Computed values

We ran r2SCAN-D4/SMD//B3LYP-D4 on water attack that cleaves the Hf–N bond of the oxidized hafnium nitride surface model Hf(OH)<sub>3</sub>-NHHf(OH)<sub>3</sub> in an aqueous medium (hydrolysis in pure water, 3 additional explicit water molecules) (remark: this method missed its lab check; includes the metal's uptake of water; the metal may hold too few waters; forms with a further bridge, which can be much lower, were left out) and found that its Gibbs energy change ΔG for forming the prereaction complex from the separated reactants at 25 °C is -171.0 kJ/mol, its ΔG<sub>TS</sub> relative to the free reactants for Hf–N bond scission at 25 °C is -110.0 kJ/mol and its Gibbs free energy change from the separated reactants to the product complex at 25 °C is -205.3 kJ/mol. When the aqueous-phase hydrolysis of the Ta-O linkage by H<sub>3</sub>O⁺ in the TaO(OH)<sub>2</sub>-OTaO(OH)<sub>2</sub> cluster representing Ta<sub>2</sub>O<sub>5</sub> (hydrolysis in 1 M etchant with 4 extra explicit solvent waters) is calculated with ωB97M-V/SMD//B3LYP-D4 (remark: this method missed its lab check; includes the metal's uptake of water; the metal may hold too few waters; forms with a further bridge, which can be much lower, were left out), the Gibbs energy change ΔG for forming the prereaction complex from the separated reactants at 25 °C is -117.3 kJ/mol, the ΔG<sub>TS</sub> relative to the free reactants for Ta–O bond scission at 25 °C is -52.7 kJ/mol and the Gibbs free energy change from the separated reactants to the product complex at 25 °C is -78.7 kJ/mol.